Simulation summary

Cu2As2Se5 (space group C2/m) | r²SCAN+rVV10 | nearest neighbours (As–Se) 2.39 Å | nearest neighbours (Cu–Se) 2.41 Å
MnPd₄Al₃ (space group R3̄m) | r2SCAN | states at the Fermi level per eV per atom of its element (Mn 3d) 0.27 | states at the Fermi level per eV per atom of its element (Pd 4d) 0.19 | states at the Fermi level per eV per atom of its element (Al 3p) 0.32
La₃CoC₄ (space group C2/m) | r2SCAN | states at the Fermi level per eV per atom of its element (La 5d) 0.27 | states at the Fermi level per eV per atom of its element (La 4f) 0.042 | states at the Fermi level per eV per atom of its element (Co 3d) 0.18 | states at the Fermi level per eV per atom of its element (C 2p) 0.067
Na₂GaCrO₄ (space group P2/m) | r²SCAN+U | electron effective mass 1.60 m_e
Ti₃Au₂In₃ (space group P6̄2m) | r2SCAN | states at Fermi level with spin-orbit coupling 0.59 per eV per atom
La₂Pd₃Si₂ (space group C2/m) | r2SCAN | mean Bader basin volume (La) 22.3 Å³ | mean Bader basin volume (Pd) 20.6 Å³ | mean Bader basin volume (Si) 17.3 Å³
MgNiRh₂ (space group I4̄m2) | r2SCAN | absorption of a small sphere in water (400 to 700 nm) 11 μm²/μm³ | absorption of a small sphere in water (700 to 1350 nm) 3.2 μm²/μm³
PdC₁₀N₂H₁₀Cl₄ (space group C2/m) | r²SCAN+rVV10 | mean Bader charge (N) -1.36 e | mean Bader charge (H) 0.22 e | mean Bader charge (Pd) 0.65 e | mean Bader charge (C) 0.22 e | mean Bader charge (Cl) -0.57 e
Tl₂YScS₄ (space group P2/m) | r²SCAN+rVV10 shifted to the HSE06 gap | refractive index at 589 nm (along a) 2.82 | refractive index at 589 nm (along b) 2.83 | refractive index at 589 nm (perpendicular to the ab plane) 2.97
Rb₂LuSi₄O₁₀F (space group P2₁/m) | r2SCAN | electrons per atom (filled shells, Si 3p) 0.9 | band centre from the valence band top (filled shells, Si 3p) -4.55 eV | electrons per atom (filled shells, O 2p) 5.2 | band centre from the valence band top (filled shells, O 2p) -2.57 eV | electrons per atom (filled shells, F 2p) 5.6 | band centre from the valence band top (filled shells, F 2p) -3.17 eV
MgRh₄Sn₆ (space group I4̄2m) | r2SCAN | interband ε2 (3 eV) 19 | interband ε2 (5 eV) 10
Ca₃Au₄Sn (space group R3̄m) | r2SCAN | volume 22.6 Å³/atom
Y₃AgGa₂ (space group P4/mmm) | r2SCAN | field gradient Vzz (Ag) 1.11 ×10²¹ V/m² | field gradient's asymmetry (Ag) 0.00 | field gradient Vzz (Ga) -3.53 ×10²¹ V/m² | field gradient's asymmetry (Ga) 0.00 | quadrupole coupling size (Ga) 14.6 MHz | highest NQR line (Ga) 7.31 MHz
Ca2MnWN4 (space group Pmn21) | r2SCAN | largest spin moment within a sphere 3.77 μB | best other order less best altermagnet -32 meV per magnetic atom
ZnAs2O4 (space group P21/c) | r²SCAN+rVV10 | electrons per atom (filled shells, Zn 3d) 9.9 | band centre from the valence band top (filled shells, Zn 3d) -4.49 eV | electrons per atom (filled shells, As 4s) 1.4 | band centre from the valence band top (filled shells, As 4s) -6.80 eV | electrons per atom (filled shells, As 4p) 1.7 | band centre from the valence band top (filled shells, As 4p) -3.77 eV
NbRhGa (space group P6₃/mmc) | r2SCAN | field gradient Vzz (Nb) 1.90 ×10²¹ V/m² | field gradient's asymmetry (Nb) 0.00 | quadrupole coupling size (Nb) 14.7 MHz | highest NQR line (Nb) 2.45 MHz | field gradient Vzz (Rh) 4.31 ×10²¹ V/m² | field gradient's asymmetry (Rh) 0.00
La3Au3Zn8 (space group Immm) | r2SCAN | interband ε2 (3 eV) 9.4 | interband ε2 (5 eV) 7.0
Sc6Sb2P (space group P-62m) | r2SCAN | states at Fermi level with spin-orbit coupling 0.71 per eV per atom
C₈H₄N₂O₂ (space group P2₁/c) | r²SCAN+rVV10 | theoretical least direct gap 3.30 eV
RbHg2FeF8 (space group P-1) | r²SCAN+U | formation energy -2.16 eV/atom
Mn₂Co (space group Imma) | r2SCAN | electrons per atom (filled shells, Mn 3d) 5.7 | band centre from the Fermi level (filled shells, Mn 3d) -2.97 eV | electrons per atom (filled shells, Co 3d) 7.8 | band centre from the Fermi level (filled shells, Co 3d) -2.26 eV
Na2UO4 (space group Cmmm) | HSE06 | theoretical least direct gap 4.02 eV | theoretical band gap with spin-orbit coupling 3.65 eV | theoretical least direct gap with spin-orbit coupling 3.65 eV
Sc₃CoB₇ (space group Cmcm) | r2SCAN | field gradient Vzz (Co) 1.70 ×10²¹ V/m² | field gradient's asymmetry (Co) 0.62 | quadrupole coupling size (Co) 17.3 MHz | highest NQR line (Co) 3.55 MHz
RbLiNpSe₃ (space group P2₁/m) | r²SCAN+rVV10 | theoretical least direct gap 1.15 eV | theoretical band gap with spin-orbit coupling 0.97 eV